First-principles data

rhombohedral GaAl2B2Sb5 (R3m) by GGA-PBEsol => atomic volume 24.4 Å³/atom
YPd5Se (P4/mmm), -1.5% uniaxial strain along [001] by GGA-PBEsol => atomic volume 16.7 Å³/atom
rhombohedral Cs4HgP2 (R-3m) by PET-OMAD-S (machine-learned potential) => atomic volume 42.9 Å³/atom
monoclinic Zr2Co2Cu (C2/c) by GGA-PBEsol => atomic volume 14.9 Å³/atom
rhombohedral Ru2RhNi2Ga5 (R-3m) by r²SCAN => atomic volume 13.0 Å³/atom
tetragonal Sc2HfZr3Zn6 (I4mm), -2% isotropic strain within the (001) plane by PET-OMat-S (machine-learned potential) => atomic volume 18.4 Å³/atom
AuPb4P2 (C2/m) by rev-vdW-DF2 => atomic volume 29.5 Å³/atom
hexagonal InAlS3 (P63/mmc), -2% isotropic strain within the (10-10) plane by GGA-PBEsol => atomic volume 20.0 Å³/atom